Simulation summary

(11-20) LaPtPdIn surface [P-6m2, #187], slab thickness = 11.5 Å | optB88-vdW (remark: doubtful) | electronic DOS in a window of about ±0.2 eV centered on the Fermi energy: 0.499 states/eV per atom
(10-10) MAX-phase Mo2GaC surface, slab thickness = 5.3 Å | DFT-PBEsol | electronic DOS in a window of about ±0.2 eV centered on the Fermi energy: 1.025 states/eV per atom
Y2Pt4NiGa3 [C222, #21], point defect Cd_Ga (8-fold site), site fraction 1/9 | DFT (r2SCAN) | cell parameter a: 5.674 Å | b-axis lattice constant: 5.690 Å | c lattice constant: 11.13 Å | mean distance between the dopant and its 8 nearest neighbours: 2.763 Å | volumetric strain based on volume per atom: 0.975 %
ZrSn4S10 [C2/m, #12] | r2SCAN+D3(BJ) | V/N: 23.1 Å³ per atom
Cs2NaVF6 [R-3m, #166] | DFT-PBEsol | cell parameter a: 6.225 Å | c lattice constant: 30.34 Å [experiment: a = 6.24, c = 30.48 Å (Cs2NaCrF6 type, powder diffraction)]
NaLiH2S2 [C2, #5], point defect I_S, site fraction 1/8 | DFT (r2SCAN) | calculated highest occupied to lowest unoccupied eigenvalue gap: 0.000 eV
Ga2AlBAs4 [Cm, #8] | hybrid DFT (HSE06) | calculated direct band gap: 1.306 eV
SiSe [Cmc21], sheet, 1 layer | DFT (LDA) | calculated E_g: 0.64 eV
Hf3SnS8 [P2/m], sheet, 2 layers | DFT (LDA) | hole effective mass (harmonic mean over directions): 0.314 m_0
MnNiSTe [R3m, #160], two-dimensional (2D) nanosheet, thickness of 2 layers | r2SCAN+rVV10 (remark: doubtful) | magnetic moment per atom: 0.87 μ_B/atom
(1 0 0) BaSrCdAs2 surface [Cmc21, #36], slab thickness = 9.0 Å | DFT-PBEsol | surface energy: 0.86 J/m^2
MgLaRhSi2 [F222, #22] | DFT-PBEsol (remark: doubtful: it relaxed to a cell whose proportions differ from the given one's by over 8%) | c33: 195.2 GPa | c44: 79.20 GPa | ν_H: 0.264 | isotropic aggregate V_P: 5.798 km s⁻¹ | polycrystalline shear wave velocity: 3.282 km s⁻¹ | Debye temperature from elastic wave velocities: 411.8 K